Computed values

crystal, space group, system, functional, remark, result
L21 FeCo2Ge, -, "platinum-for-cobalt substitution (Pt_Co), 1/16 substitution", SOGGA, doubtful, degree of spin polarisation around EF -67.14 %
trigonal Sr3TaAl2O9, P-3m1, "zinc-for-aluminum substitution (Zn_Al), 1/6 substitution", GGA-PBEsol, -, energy of substitution 6.52 eV